First-principles data

Task: estimate the DFT (PBEsol) result for HgCd3S2Se2 [R3m].
Answer: frequency of the lowest Γ-point optical mode (negative values denote imaginary frequencies) 22.19 cm^-1